DFT results

## CoTi (space group Pm3̄m, No. 221), C interstitial, most favorable position, C surrounded by 2 Co and 4 Ti atoms
r²SCAN results
remark: run without spin, though r2SCAN and PBEsol would make the crystal ferromagnetic
partial charge on carbon from Bader analysis: -1.64 e
Bader atomic volume of carbon: 10.1 Å³